Simulation summary

rev-vdW-DF2//r2SCAN+rVV10 run on α-cristobalite SiO2(101) with 4.9 single silanols per nm², reaction O-Hf(NEtMe)3* + NH3 → O-Hf(NH2)(NEtMe)2* + HNEtMe (co-reactant's ligand exchange; following O-H* + Hf(NEtMe)4 → O-Hf(NEtMe)3* + HNEtMe; the grafted Hf is bonded to one O and one OH of the surface), 1.63 nm² cell (remark: not checked against measurements; other bonds change too) finished: reaction energy (from the separated reactants to the separated products) = -1.60 eV, reaction energy (from the separated reactants to the adsorbed products, before desorption) = -0.56 eV
HSE06 on r2SCAN geometries run on melt-quenched amorphous InGaZnO4 (quench rate 270 K/ps), O atom (bonded to 1 In and 2 Ga; 2.74 Å from the defect) at interstitial H (charge -1; as H on metal; nearest metals Ga at 1.6 Å, Ga at 2.3 Å, In at 2.5 Å, Ga at 3.0 Å and Ga at 3.2 Å) (remark: such values missed their lab check; a learned potential made the glass; usually not the lowest form at this charge) finished: quadrupole coupling C_Q of ¹⁷O = 4.27 MHz